Simulation summary

With r2SCAN+rVV10, we obtain for the tantalum niobium silicide TaNb2Si6 (C222, no. 21) (remark: doubtful: it includes the strain energy of another functional's geometry) a formation energy per atom of -0.5 eV atom⁻¹.
Calculations on the (100) surface of RhO2 (P42/mnm) (6.7 Å film) with DFT (PBEsol) yield a surface formation energy of 1.8 J m-2.